First-principles data

bare wz-ZnO(10-10), reaction Zn* + 2 iPrOH(g) → Zn vacancy holding 2 H + Zn(OiPr)2(g) at a top Zn atom (originally bonded to 3 O), in-plane supercell area: 1.34 nm2
functional: HSE06-D3(BJ)//r2SCAN+rVV10
remark: r2SCAN+rVV10 missed its lab check on which materials etch
overall reaction energy, normalized per atom removed: 0.90 eV

solid CoCl2 (R-3m), etch reaction CoCl2(s) + Hhfac(g) → CoCl(hfac)(g) + HCl(g)
functional: RPBE//r2SCAN+rVV10
remark: only r2SCAN+rVV10 has a lab check's verdict
overall reaction energy, normalized per atom removed: 0.64 eV

(100) HfF4, reaction Hf* + 4 F* + 4 SiBr4(g) → Hf vacancy + HfBr4(g) + 4 SiFBr3(g) at a top Hf atom (originally bonded to 6 F), in-plane supercell area: 1.52 nm2
functional: RPBE//r2SCAN+rVV10
remark: r2SCAN+rVV10 missed its lab check on which materials etch
overall reaction energy, normalized per atom removed: -0.09 eV

fluorinated α-Al2O3(0001), with 15.3 F per nm², reaction Al* + 3 F* + 3 SiBr4(g) → Al vacancy + AlBr3(g) + 3 SiFBr3(g) at a top Al atom (originally bonded to 3 O and 3 F), 1.37 nm² cell
functional: HSE06-D3(BJ)//r2SCAN+rVV10
remark: r2SCAN+rVV10 missed its lab check on which materials etch
overall reaction energy, normalized per atom removed: 3.78 eV

β-ZrF4(100) bearing one additional ZrF4 unit, reaction Zr* + 4 F* + 3 H(Me2amd)(g) → ZrF(Me2amd)3(g) + 3 HF(g) (Me2amd = N,N'-dimethylacetamidinate) at the added Zr atom (originally bonded to 6 F), in-plane supercell area: 1.54 nm2
functional: HSE06-D3(BJ)//r2SCAN+rVV10
remark: r2SCAN+rVV10 missed its lab check on which materials etch
overall reaction energy, normalized per atom removed: 2.93 eV

solid InF3 (R-3c), etch reaction InF3(s) + TMEDA(g) → InF3(TMEDA)(g) (TMEDA = tetramethylethylenediamine)
functional: r2SCAN+rVV10
overall reaction energy, normalized per atom removed: 1.12 eV

GaF3(01-12) with one added GaF3 unit, reaction Ga* + 3 F* + 3 Hacac(g) → Ga(acac)3(g) + 3 HF(g) at the added Ga atom (originally bonded to 6 F), 2.01 nm² cell
functional: rev-vdW-DF2//r2SCAN+rVV10
remark: r2SCAN+rVV10 missed its lab check on which materials etch
overall reaction energy, normalized per atom removed: 1.26 eV

solid LaF3 (P-3c1), etch reaction LaF3(s) + C2H6(g) → LaF2(C2H5)(g) + HF(g)
functional: r2SCAN+rVV10
overall reaction energy, normalized per atom removed: 7.35 eV